First-principles data

With r2SCAN+U, we obtain for VTaZrO6 (P42nm) (at 300 K) a κ_L ∥ a (within one 100 nm grain) of 5.3 W/m-K, a single-grain lattice thermal conductivity κ_l (b axis, 100 nm grain) of 5.3 W/m-K and a lattice thermal conductivity along the c axis within a single 100 nm grain of 4.0 W/m-K.